Simulation summary

Q: What does r2SCAN give for Ni on the Ga site (Ni_{Ga}) in GaAs (charge-neutral, N↑ − N↓ = 3)?
A: The displacement of Ni from the lattice site is 0.02 Å.